Task: estimate the HSE06 result for monoclinic Y2SnS4 in C2/m.
Answer: calculated bandgap energy 1.6 eV

Task: estimate the r2SCAN result for trigonal WMoSi2C4 in P3m1 (+2% uniaxial strain parallel to [0001]).
Answer: mean atomic volume 12 A^3/atom

Q: What does HISS give for rhombohedral CdZn3SeTe3 in R3m?
A: The effective mass of electrons is 0.13 m_0.

Task: estimate the r2SCAN result for Cd3ZnSe2Te2 in Amm2.
Answer: mean atomic volume 30 A^3/atom

Q: What does HSE06 give for Na2TaBiO6 in R3 (+0.8% biaxial strain in the (0001) plane)?
A: The calculated bandgap energy is 2.7 eV.

Task: estimate the PBEsol+DMFT result for L12 PtFe3 in Pm-3m.
Answer: max. long-lived d moment (PM state) 2.278 μB and instantaneous d-shell moment (maximum over sites) 2.645 μB

Task: estimate the MACE-MPA-0 (machine-learned potential) result for tetragonal RbMg4Sb3 in P4/mmm (at 2 GPa) (remark: without LO-TO splitting).
Answer: highest optical phonon frequency at Γ 259 cm⁻¹

Q: What does HISS give for rhombohedral InGa3P3As in R3m?
A: The calculated minimum direct energy gap is 2.118 eV.

Q: What does HSE06 give for GeSbO2I in I4mm?
A: The density is 6.102 g/cc, the ⟨d_NN⟩ is 2.424 Å, the lattice parameter a is 3.806 Å, the cell length c is 13.27 Å and the average distance from the Ge site to its 4 nearest neighbors is 2.178 Å.

Task: estimate the PBEsol result for rhombohedral InGa3Al3N7 in R3m (remark: doubtful).
Answer: ε_∞ (isotropic average) 5.804, κ_l,avg (300 K) 66.54 W/(m·K), basal-plane (⊥ c) lattice thermal conductivity at room temperature 86.25 W/(m·K), κ_L,c(300 K) 27.13 W/(m·K), average lattice thermal conductivity of the isotopically pure crystal at room temperature 70.63 W/(m·K) and long-wavelength index of refraction (isotropic average) 2.409

Q: What does PBEsol give for tetragonal Ag2CdI4 (silver cadmium iodide) in P-42m (remark: without LO-TO splitting)?
A: The highest optical phonon frequency at Γ is 146 cm⁻¹.

Task: estimate the WC result for orthorhombic AcBr2I in Cmcm (+2% uniaxial strain parallel to [010]).
Answer: calculated bandgap energy 2.7 eV